{"compound": "Dy3Cu3Sb4", "space_group": "I-43d", "method": "PBE", "formation energy per atom [eV atom⁻¹]": -0.73}
{"compound": "Fe4PdP", "space_group": "P-3m1", "method": "r2SCAN", "formation energy per atom [eV atom⁻¹]": -0.05}